First-principles data

rVV10 gives SnGeTe₂ (P4/mmm, no. 123) an elastic stiffness constant C44 of 19.19 GPa, a polycrystalline Poisson's ratio ν (Hill average) of 0.213, a longitudinal wave velocity of the polycrystalline aggregate of 3.773 km s⁻¹, a polycrystalline transverse sound velocity of 2.278 km s⁻¹ and an elastic Debye temperature θD of 237.7 K.
PET-OMat-S (machine-learned potential) gives Ta₅Nb₄ (I4/mmm, no. 139) an elastic stiffness constant C44 of 13.68 GPa, a polycrystalline Poisson's ratio ν (Hill average) of 0.445, a longitudinal wave velocity of the polycrystalline aggregate of 3.986 km s⁻¹, a polycrystalline transverse sound velocity of 1.252 km s⁻¹ and an elastic Debye temperature θD of 161.2 K.